Simulation summary

Zr7Sc (Immm, orthorhombic) was studied in isotropic Eliashberg theory in r2SCAN, where its superconducting Tc within the isotropic approximation to Eliashberg theory equals 0.0 K.